DFT results

Si(110)/TiSi(010) heterointerface with Al atoms occupying Si sites, at a coverage of 1.59 × 10¹⁴ atoms cm⁻² / r2SCAN meta-GGA (remark: the contact is strongly strained; the reference site may not be converged; an idealized interface; this method failed its lab check) / impurity energy at the interface relative to the Si interior -1.38 eV / E(solute at interface) − E(solute in bulk TiSi) -1.34 eV / relative solute energy in bulk TiSi (solute in bulk Si taken as zero) -0.03 eV